N12-SX gives triclinic Ba4Ra2As3I3 [P-1] (remark: doubtful: it includes the strain energy of another functional's geometry) an enthalpy of mixing ΔH_mix from the R-3m end members Ra2AsI and Ba2AsI of 2.734 meV per atom.